1. HZO [Pc, no. 7], Co_Hf defect, polar orthorhombic phase, Hf and Zr in alternate (001) planes, charge 0, spin 5/2, about C1 symmetry, nucleus: O with 1 Co at 2.00 Å, 1 Hf at 2.35 Å and 1 Zr at 2.37 Å, 2.0 Å from the atom with the most spin: DD-PBE0 on HSE06 geometries (remark: a lower, rearranged state exists) ¹⁷O isotropic hyperfine coupling constant -19.2 MHz, anisotropic part b of the ¹⁷O hyperfine interaction (A∥ = a_iso + 2b) -22.7 MHz, e²qQ/h for ¹⁷O -12.8 MHz, Voronoi spin population of the atom 0.914 electrons
2. bare Ir(111), ordered monolayer of the phosphonic acid C8H19O3P (R-PO(OH)2 → RPO3* + H2, R = octyl), 5.24 molecules per nm², 1 per cell: BEEF-vdW on rev-vdW-DF2 geometries (remark: this kind of calculation missed its lab check; such changes were mostly too negative) work function difference (coated minus uncoated) -1.83 eV
3. rock-salt PbSe [Fm-3m], Nb on Pb's site: r2SCAN+rVV10 with HSE06 band edges (remark: spin-orbit coupling matters here, and is left out; less sure for a partly filled d or f shell; this method missed its lab check) (2+/3+) thermodynamic transition level above the valence band edge 0.50 eV, (2+/3+) thermodynamic transition level below the conduction band edge 0.22 eV
4. one Br atom on free-standing monolayer h-BN with a Stone-Wales defect, the relaxed defect's two sides differ, and one is called the upper, where it lands from below: r2SCAN+rVV10 (remark: bonds of the sheet break open; new bonds form within the sheet; the atom heals the defect) signed height above the sheet's mid-plane -2.74 Å, Br Bader charge -0.23 e, local magnetic moment of Br (PAW sphere) 0.50 Bohr magnetons, distance from the guest Br to the nearest N atom in the sheet 2.71 Å, largest shift in position of a sheet atom 1.04 Å, total m_spin 1 Bohr magnetons
5. CoCp(CO)2 adsorbed on Co/Si-terminated CoSi(100) precovered with 5.1 I per nm², 1.56 nm² surface supercell: optB88-vdW//rev-vdW-DF2 (remark: the same calculation in rev-vdW-DF2 missed its lab check on clean surfaces) surface binding energy of the adsorbate, E_b (negative if bound) -0.61 eV, change in E_ads with respect to the pristine surface (positive = less strongly bound) 1.66 eV
6. individual Ti atom on the (100) surface of Pd: r2SCAN+rVV10 (remark: this method missed its lab check on barriers; the adatom is metastable, as it's lower once it enters or rearranges the surface; the slab's magnetism may be an artefact) ΔE_hop, easy direction 1.344 eV, activation energy for adatom exchange with a surface atom 0.384 eV
7. shorted capacitor of tetragonal (P4mm) PbZr0.5Ti0.5O3 (001) between Ru(0001) electrodes, 11 cation planes thick, ending in PbO, ordered alloy, hcp Ru strained to fit the film, single domain: r2SCAN+rVV10 (remark: not checked against measurements) average out-of-plane polar off-centering of cations relative to anions in the bulk 0.42 Å
8. shorted capacitor of (0001)-oriented wurtzite-type GaN with (001)-oriented, NiO₂-terminated LaNiO₃ electrodes, 8 cation layers, ideal cubic perovskite LaNiO₃ strained to fit the film, single domain: r2SCAN+rVV10 (remark: not checked against measurements) second in-plane principal strain ε_2 of the electrode lattice-matched to the film (tension positive) -1.2 %, max. principal electrode strain for lattice matching to the film (tensile > 0) 2.7 %
9. a-InZnO (In:Zn = 1:1), Zn atom (bonded to 4 O at 1.88 to 2.18 Å), defect-free quenched configuration #6: HSE06 on r2SCAN geometries (remark: such values missed their lab check; a learned potential made the glass) ⁶⁷Zn C_Q 34.9 MHz
10. c-boron nitride, Mg_B defect, μ_tot(q = 0) = 1 μB, μ_tot(q = -1) = 0 μB: HSE06 + one-dimensional multiphonon theory (remark: from an extrapolated curve; near or past the s-wave limit, so it only shows fast capture; such values missed their lab check badly, and real capture can be far faster) hole capture cross-section σ_p at 300 K via direct multiphonon emission, defect charge q = -1 before capture 3.5e-13 cm², hole capture cross-section σ_p at 150 K via direct multiphonon emission, defect charge q = -1 before capture 7e-13 cm², hole capture cross-section σ_p at 450 K via direct multiphonon emission, defect charge q = -1 before capture 2.4e-13 cm², direct multiphonon hole capture coefficient at 300 K for the defect in charge state -1 4.1e-06 cm³/s, E_a of the hole-capture cross-section σ_p(T) around 300 K (initial charge state q = -1) -0.03 eV
11. zircon-type hafnium silicate, (Al_Si + Al_Si) complex, charge -1, spin 1/2, about Cs symmetry, nucleus: Hf with 8 O at 2.07 to 2.32 Å, 2.19 Å from the atom with the most spin: r2SCAN on HSE06 geometries (remark: this charge is never the stable one) Voronoi spin population of the atom -0.012 electrons
12. In–P oxidation by H₂O₂(aq) in InP modeled as the In(OH)₂(H₂O)-PH₂ cluster, etchant 1 mol dm⁻³, 1 additional explicit solvent water, stepwise oxidation: ωB97M-V/C-PCM//B3LYP-D4 (remark: this method missed its lab check; the change with temperature is unreliable; probably too high, as this functional overestimates saddles with a long O-O bond; the metal has fewer neighbors than in many solids, so may react far more easily than its film; the metal may hold too few waters; ωB97M-V's barriers on metals are below measured ones) log10 of the Eyring rate constant per bond (s⁻¹) at 80 °C and 1 M etchant -5.7